First-principles data

Formula, Space group, Case, Method, Remark, Harmonic wavenumber [cm-1]
wurtzite GaN, P63mc, "interstitial N, charge -1, Cs symmetry, local vibrational mode: the highest of 5, mainly a stretch of N-N", PBEsol at r2SCAN's lattice, -, 1073
beta-Si3N4, -, "Si-site Mg, charge 0, Cs symmetry, local vibrational mode: the 3rd highest of 6, mostly of atoms other than the defect's Mg, in a phonon gap", PBEsol at r2SCAN's lattice, "its lab check passed, but had no case like this", 821